Simulation summary

## cubic AlSb(110) contacted by tetragonal RuO2(100)
r²SCAN+rVV10 with HSE06 band edges results
remark: this method failed a lab check: a barrier's change between two metals on one substrate
ΦBn: 0.97 eV
ΦBp: 0.58 eV

## Ti(0001)/HfSi(210) (FeB structure) interface
r²SCAN+rVV10 results
metal–substrate distance: 1.85 Å

## Fm-3m VN(100) on Pnma CoB(110)
r²SCAN+rVV10 results
work of separation: 2.91 J m-2
shortest interatomic distance across the interface: 1.45 Å
contact potential difference Φ(VN) − Φ(CoB): -1.65 eV

## TiTe2–1L WSSe (S side down) interface
r²SCAN+rVV10 with HSE06 band edges results
remark: this method failed a lab check: a barrier's change between two contacts, against spectra
ΦBn: 0.959 eV
ΦBp: 0.971 eV

## Pm-3n Nb3Pt(111) on R-3m YOF(0001)
r²SCAN+rVV10 results
remark: this method failed a lab check: work of separation
work of separation: 1.05 J m-2

## hexagonal BeO(10-10) grown on cubic TiN(100)
r²SCAN+rVV10 results
remark: an idealized interface; this method failed its lab check
static (relaxed-ion) inverse interfacial capacitance: -1.4 m²/F
EOT increase with ions allowed to relax: -0.5 Å

## tetragonal Cu2S(100) grown on cubic InSb(110)
r²SCAN+rVV10 results
work of separation: 0.44 J m-2
shortest interatomic distance across the interface: 2.56 Å
interface dipole: 0.48 eV

## interface between largely disordered NiY and a-ZrO2, with 7 O/nm² at the interface
r²SCAN results
remark: a learned potential made the glass; this method failed its lab check
eWF: 3.712 eV